{"formula": "PbFe2O4", "sg": "Cc", "case": "under +2.25% shear between [010] and [001]", "xc": "GGA-PBE", "magnetic moment [μB per atom]": 0.00}
{"formula": "Ti4CrN5", "sg": "Immm", "xc": "vdW-DF2", "magnetic moment [μB per atom]": 0.24}
{"formula": "L10 NiPd", "case": "ordering with P4/mmm symmetry, 67% of pairs unlike", "xc": "LDA", "magnetic moment [μB per atom]": 0.48}
{"formula": "H12CuSnN2O6", "sg": "P-1", "case": "ε_biax = +3% in the (100) plane", "xc": "r²SCAN+D3(BJ)", "magnetic moment [μB per atom]": 0.05}
{"formula": "CoCu3", "sg": "Cmmm", "xc": "GGA-PBEsol", "magnetic moment [μB per atom]": 0.36}
{"formula": "CuZn2O3", "sg": "I-4m2", "xc": "r²SCAN+rVV10", "magnetic moment [μB per atom]": 0.17}
{"formula": "FeCo4O5", "sg": "P-1", "xc": "r²SCAN", "magnetic moment [μB per atom]": 0.00}
{"formula": "VReS4", "sg": "P-3m1", "case": "ε_biax = +1.5% in the (0001) plane, all other strains zero", "xc": "LDA", "magnetic moment [μB per atom]": 0.00}
{"formula": "KLiMnO3", "sg": "Cmcm", "xc": "r²SCAN", "magnetic moment [μB per atom]": 0.00}
{"formula": "Ni2AuAg", "sg": "P2/m", "xc": "revPBE", "magnetic moment [μB per atom]": 0.24}
{"formula": "V3C2F", "sg": "P-4m2", "case": "ε_biax = -1.2% in the (001) plane", "xc": "GGA-PBE", "magnetic moment [μB per atom]": 0.29}
{"formula": "La5Fe3Al2", "sg": "I213", "xc": "GGA-PBE", "magnetic moment [μB per atom]": 0.00}